{"compound": "hydroxylated monoclinic ZrO2(-111), with 4.5 bridging OH per nm²", "system": "surface Zr atom (bonded to 6 O and H; 1.3 Å below the adsorbate-free surface's top heavy atom) beside reacted B2H6 (rearranged), coverage 0.75 per nm²", "method": "r2SCAN ΔSCF on r2SCAN+rVV10 geometries", "remark": "its lab check passed, but had no case like this; other products may be lower; less sure for a transition metal in a compound", "Zr 3d5/2 binding energy shift relative to the substrate peak [eV]": 0.41, "initial-state Zr 3d5/2 chemical shift referenced to the substrate signal [eV]": 0.33, "final-state (screening) contribution to the Zr 3d5/2 binding energy shift from the substrate line [eV]": 0.08}